Crystal, System, Theory, Remark, Result
amorphous Si3N4 substrate covered with NH2 at 4.3 per nm² and NH at 4.3 per nm², "etch step (*N)2SiF2 + HF(g) → (*N)SiF3 + *NH (HF breaking the Si-N back bond; once the site has reacted with 1 HF), at the Si that starts bonded to F at 1.59, F at 1.61, N at 1.73 and N at 1.75 Å, whose 1.73 Å bond breaks, 1.16 nm² cell", transition-state theory on HSE06-D3(BJ)//r2SCAN+rVV10, "r2SCAN+rVV10 missed its lab check on barriers; a proton is already shared or passed in the adsorbed state; its edge-sharing tetrahedra may be unusually reactive; one patch of a glass that a learned potential made; one site of one small amorphous model; the surface is metastable, as it has a lower form", base-10 logarithm of the first-order rate constant in s⁻¹ for reaction of the adsorbed reactant at 25 °C -13.6; base-10 logarithm of the first-order rate constant in s⁻¹ for reaction of the adsorbed reactant at 250 °C -2.1; base-10 logarithm of the first-order rate constant in s⁻¹ for reaction of the adsorbed reactant at 600 °C 4.0
α-cristobalite SiO2(101) with 4.9 single silanols per nm², "reaction O-InMe2* + MeOH → O-InMe(OMe)* + CH4 (co-reactant's ligand exchange; following O-H* + InMe3 → O-InMe2* + CH4; the grafted In is bonded to one O and one OH of the surface), 1.63 nm² cell", transition-state theory on r2SCAN+rVV10, this method missed its lab check on barriers, log10 of the first-order rate constant in s⁻¹ for barrier crossing from the adsorbed state at 100 °C -1.3; log10 of the first-order rate constant in s⁻¹ for barrier crossing from the adsorbed state at 200 °C 1.6; log10 of the first-order rate constant in s⁻¹ for barrier crossing from the adsorbed state at 300 °C 3.4; log10 of the first-order rate constant in s⁻¹ for barrier crossing from the adsorbed state at 400 °C 4.7